Crystal & Symmetry & Method & Mean atomic volume [A^3/atom] \\
\hline
Hg5S2Te3 & R3m & r2SCAN meta-GGA & 31.6 \\
YWN3 & Pmc21 & DFT (PBEsol) & 12.7 \\